First-principles data

With optB86b-vdW on r²SCAN geometries, we obtain for interstitial In in IrSi (Pnma) (remark: not checked against measurements; it pushes an atom of Ir off its site) an E<sub>sol</sub>(In) vs. bulk In of 2.74 eV.
Calculations on Zn at the B position in ZrB<sub>2</sub> (P6/mmm) (element-rich limits at μ<sub>i</sub> = μ<sub>i</sub>(pure element) or where a vacancy formation energy reaches zero, other compounds neglected) with PBEsol on r²SCAN geometries (remark: not checked against measurements; may not be converged with the cell's size) yield a solution energy of Zn under Zr-rich conditions, relative to bulk Zn of 1.26 eV and a solution energy of Zn under B-rich conditions, relative to bulk Zn of 2.88 eV.